{"compound": "orthorhombic Ba5SbP2", "space_group": "Fmmm", "system": "Te incorporated on the P sublattice, 1 out of 8", "method": "HSE06", "density of states within about 0.4 eV of the Fermi energy [states/eV per atom]": 0.472}
{"compound": "tetragonal cobalt distannide (CoSn2)", "space_group": "I4/mcm", "system": "Nb incorporated on the Sn sublattice, 1 out of 16", "method": "PBEsol", "density of states within about 0.4 eV of the Fermi energy [states/eV per atom]": 0.581}
{"compound": "tetragonal Hf2Zr2Ni3As8", "space_group": "P-4m2", "method": "mBEEF", "density of states within about 0.4 eV of the Fermi energy [states/eV per atom]": 0.391}
{"compound": "hexagonal TiCoAl", "space_group": "P63/mmc", "system": "Zn incorporated on the Al sublattice (site 1 of 2), 1 out of 12", "method": "HISS", "remark": "doubtful: the average over energy may be far from the value at the Fermi level itself, and can even change the other way", "density of states within about 0.4 eV of the Fermi energy [states/eV per atom]": 0.183}
{"compound": "tetragonal AgCu2I4", "space_group": "P-42m", "system": "neutral vacancy on the Cu sublattice, simulation box of 28 atoms", "method": "PBEsol", "density of states within about 0.4 eV of the Fermi energy [states/eV per atom]": 0.817}
{"compound": "CrNi5", "space_group": "P-62m", "system": "Al substituting for Ni (next to 3 Cr and 9 Ni), 1 in 30", "method": "BEEF-vdW", "density of states within about 0.4 eV of the Fermi energy [states/eV per atom]": 1.555, "spin polarization ratio near the Fermi energy [%]": 18.73, "M_tot per cell [μB]": 15.05, "largest local magnetic moment (spin contribution) [μB]": 1.781}
{"compound": "monoclinic Zr2Ni2Si3", "space_group": "P21/m", "system": "Ti incorporated on the Zr sublattice (9-fold site), 1 out of 8", "method": "HSE06", "density of states within about 0.4 eV of the Fermi energy [states/eV per atom]": 0.318}
{"compound": "trigonal Ag2Cu3Al2", "space_group": "P3m1", "system": "In incorporated on the Al sublattice (site 3 of 4), with 6.25% indium", "method": "r2SCAN", "density of states within about 0.4 eV of the Fermi energy [states/eV per atom]": 0.238}
{"compound": "hexagonal La2PdCuGe2", "space_group": "P-6m2", "system": "Si incorporated on the Ge sublattice (next to 3 Pd), with 12.5% silicon", "method": "PBEsol", "remark": "doubtful", "density of states within about 0.4 eV of the Fermi energy [states/eV per atom]": 0.653}
{"compound": "trigonal Sr3Pt", "space_group": "P312", "system": "K incorporated on the Sr sublattice, 1 out of 18", "method": "PBEsol", "density of states within about 0.4 eV of the Fermi energy [states/eV per atom]": 0.545}
{"compound": "hexagonal Mn3Al10", "space_group": "P63/mmc", "system": "Fe incorporated on the Mn sublattice, 1 out of 6", "method": "HSE06", "density of states within about 0.4 eV of the Fermi energy [states/eV per atom]": 0.292, "spin polarization ratio near the Fermi energy [%]": -8.16, "M_tot per cell [μB]": 12.92, "largest local magnetic moment (spin contribution) [μB]": 2.966}
{"compound": "tetragonal Mg3Pt12Ag", "space_group": "P4/mmm", "system": "neutral vacancy on the Pt sublattice (site 2 of 5), simulation box of 32 atoms", "method": "optB88-vdW", "density of states within about 0.4 eV of the Fermi energy [states/eV per atom]": 0.776}
{"compound": "Ti7BiGa4N4", "space_group": "P-6m2", "system": "middle pair", "method": "HSE12s", "density of states within about 0.4 eV of the Fermi energy [states/eV per atom]": 0.392}
{"compound": "VPd3", "space_group": "Pm-3m", "system": "Co substituting for Pd, 1 in 24", "method": "r2SCAN", "remark": "doubtful: the cells may be in different spin or electronic states, so their differences needn't come from the stated change", "density of states within about 0.4 eV of the Fermi energy [states/eV per atom]": 0.887, "spin polarization ratio near the Fermi energy [%]": 51.45, "largest local magnetic moment (spin contribution) [μB]": 2.061}
{"compound": "half-Heusler TiNiSb", "system": "Bi incorporated on the Sb sublattice, 1 out of 8", "method": "vdW-DF2", "density of states within about 0.4 eV of the Fermi energy [states/eV per atom]": 1.515}
{"compound": "Zr4TaN4", "space_group": "I4/m", "system": "neutral Zr vacancy, 36-atom cell", "method": "PBEsol", "density of states within about 0.4 eV of the Fermi energy [states/eV per atom]": 0.380}
{"compound": "orthorhombic Ta4IrC2", "space_group": "Cmcm", "system": "neutral Ta-on-Ir antisite, simulation box of 42 atoms", "method": "r2SCAN", "density of states within about 0.4 eV of the Fermi energy [states/eV per atom]": 0.434}
{"compound": "trigonal Y3AgAl3Ge2", "space_group": "P31m", "system": "neutral vacancy on the Ge sublattice, simulation box of 27 atoms", "method": "PBEsol", "density of states within about 0.4 eV of the Fermi energy [states/eV per atom]": 0.449}
{"compound": "hexagonal CaPd4Ga6", "space_group": "P-6m2", "method": "r2SCAN+rVV10", "density of states within about 0.4 eV of the Fermi energy [states/eV per atom]": 0.333}
{"compound": "Y2RuNi3Si4", "space_group": "P-4m2", "system": "Mn substituting for Ni (4-fold site), 1 in 12", "method": "PBEsol", "density of states within about 0.4 eV of the Fermi energy [states/eV per atom]": 0.431, "spin polarization ratio near the Fermi energy [%]": -4.17, "M_tot per cell [μB]": 2.194, "largest local magnetic moment (spin contribution) [μB]": 2.198}
{"compound": "CsCl-type VRu", "system": "Cr incorporated on the vanadium sublattice, 1 out of 16", "method": "PBEsol", "density of states within about 0.4 eV of the Fermi energy [states/eV per atom]": 1.375, "spin polarization ratio near the Fermi energy [%]": 6.69, "M_tot per cell [μB]": 4.656, "largest local magnetic moment (spin contribution) [μB]": 2.479}
{"compound": "CuF3", "space_group": "Im-3", "method": "r2SCAN", "density of states within about 0.4 eV of the Fermi energy [states/eV per atom]": 0.356}
{"compound": "cubic MgHfPtPd", "space_group": "F-43m", "system": "neutral Hf-on-Pt antisite, simulation box of 32 atoms", "method": "mBEEF", "density of states within about 0.4 eV of the Fermi energy [states/eV per atom]": 0.603}
{"compound": "tetragonal AgGa6", "space_group": "P4/mmm", "system": "Al incorporated on the Ga sublattice (12-fold site), 1 out of 24", "method": "rev-vdW-DF2", "density of states within about 0.4 eV of the Fermi energy [states/eV per atom]": 0.366}